Simulation summary

[r2SCAN+rVV10] SrTaO2N (No. 123): bulk modulus = 216 GPa